Simulation summary

At the r2SCAN+rVV10 level, a Li$_\text{C}$ center in a sheet of carbon (3.12% Li-doped) shows a M$_{tot}$ per cell of 3 Bohr magnetons and a largest local spin magnetic moment μ$_{spin}$ of 0.314 Bohr magnetons.